First-principles data

formula & space group & theory & remark & formation energy [eV/atom] \\
\hline
Co-Rh-Pt-Ni compound CoRhPtNi & Pmmm & RPA@PBEsol & doubtful: it includes the strain energy of another functional's geometry & -0.06 \\
L12 NbRu$_{3}$ & - & MACE-MPA-0 (machine-learned potential) & - & -0.11 \\